Computed values

With r2SCAN, we obtain for the (11-20) surface plane of In<sub>3</sub>GaP<sub>2</sub>Sb<sub>2</sub> (R3m) (t<sub>film</sub> = 4.3 Å) a CBM depth below vacuum of 3.62 eV. Calculations on the v<sub>Sn</sub><sup>0</sup> defect in Pt<sub>9</sub>InSn<sub>2</sub> (P4/mmm) (24-atom supercell, referenced to the pure elements) with PBEsol yield a defect formation enthalpy ΔH<sub>f</sub> of 3.14 eV.